First-principles data

1. intermetallic La3Cu11 (Immm): r2SCAN+rVV10 V/N 16.6 Å³/atom
2. ScCrTeO6 (P-31c): r2SCAN+U density ρ 5.28 g/cm³, signed distance to the hull of all other phases (positive above) 21 meV atom⁻¹
3. Ga27As25N2 (P1): HSE calculated band gap 0.85 eV
4. LiSrBS3 (Pnma): r2SCAN+U, at the ground state's structure estimated EC − E_5d(Ce³⁺) 0.54 eV